First-principles data

gaseous InF(CH3)2; rev-vdW-DF2//r2SCAN+rVV10 (remark: only r2SCAN+rVV10 has a lab check's verdict); energy change on forming the dimer from two monomers, per dimer: -1.79 eV